Crystal  Space group  Case  Theory  Remark  Average outward movement of the atoms coordinating the defect site [Å]  Largest atomic shift in the host crystal [Å]
Ba2LaCo2TaO8  P4/mmm  neutral Ba vacancy, 28-atom cell  r²SCAN  -  0.035  0.168
CoCN2  P63/mmc  neutral Co vacancy, 32-atom cell  r²SCAN  -  0.149  0.154
Al5As8BGa2  Fmm2, orthorhombic  neutral antisite Al on the As sublattice (Al_As) (site 1 of 4), supercell of 32 atoms  r²SCAN  -  0.059  0.095
O4TaW  Cm, monoclinic  neutral antisite W on the Ta sublattice (W_Ta), supercell of 36 atoms  r²SCAN+D3(BJ)  -  -0.024  0.037
As3Ca6O2  I4/mmm, tetragonal  neutral missing As atom (v_As) (8-fold site), supercell of 33 atoms  r²SCAN  -  0.235  0.262
InGa5P6  P2  neutral In-on-Ga antisite (site 2 of 3), 24-atom cell  r²SCAN  -  0.126  0.132
CdHgSSe  Cm, monoclinic  neutral antisite Cd on the Hg sublattice (Cd_Hg) (next to 3 S and 1 Se), supercell of 32 atoms  HSE  -  -0.013  0.021
Ga3VZn3  R-3m, rhombohedral  neutral antisite vanadium on the Zn sublattice, supercell of 28 atoms  r²SCAN  doubtful  -0.003  0.054
MoCo5  R-3c  neutral Mo vacancy, 36-atom cell  r²SCAN  -  -0.089  0.107
HgSnAs2  I-42d  neutral As-on-Hg antisite, 32-atom cell  r²SCAN  -  -0.024  0.059
Ga5YZn  P4/mmm, tetragonal  neutral missing Zn atom (v_Zn), supercell of 28 atoms  r²SCAN  -  -0.209  0.213
Cl2CuO2Sr2  I4/mmm, tetragonal  neutral missing Cl atom (v_Cl), supercell of 35 atoms  r²SCAN  -  -0.025  0.129
Se2TaTe2W  P3m1, trigonal  neutral antisite Se on the Te sublattice (Se_Te) (site 4 of 4), supercell of 36 atoms  r²SCAN+rVV10  -  -0.065  0.065
Mg3Pd2PtY3  P31m, trigonal  neutral missing Y atom (v_Y), supercell of 54 atoms  r²SCAN  -  -0.027  0.223
CdMgS6Zn4  R3m, rhombohedral  neutral missing Cd atom (v_Cd), supercell of 48 atoms  r²SCAN  -  -0.188  0.212
HgZnTe2  C222  neutral Te vacancy (site 2 of 2), 24-atom cell  r²SCAN  -  -0.058  0.850
GeO10Si4  F222, orthorhombic  neutral missing Si atom (v_Si), supercell of 30 atoms  HSE  -  -0.291  1.140
InN3Sc2  P4/mmm, tetragonal  neutral missing In atom (v_In), supercell of 48 atoms  r²SCAN  -  0.102  0.116
Ti10CuSb5  C2  neutral Sb vacancy (next to 10 Ti), 32-atom cell  r²SCAN  -  -0.201  1.192
Pb7SnSe3Te5  P1  neutral Pb vacancy (site 6 of 7), 32-atom cell  GGA-PBEsol  -  -0.034  0.234
Pd5SnSe  P4/mmm  neutral Pd vacancy (11-fold site), 28-atom cell  r²SCAN  -  -0.019  0.128
MoPdPt6  P4/mmm, tetragonal  neutral missing Mo atom (v_Mo), supercell of 32 atoms  r²SCAN  -  -0.019  0.031
CdMgTe6Zn4  Pmm2, orthorhombic  neutral missing Te atom (v_Te) (site 5 of 6), supercell of 24 atoms  r²SCAN  -  -0.244  1.155
AgCu4F8  C2/m, monoclinic  neutral missing Cu atom (v_Cu) (site 2 of 2), supercell of 26 atoms  r²SCAN  -  0.171  0.267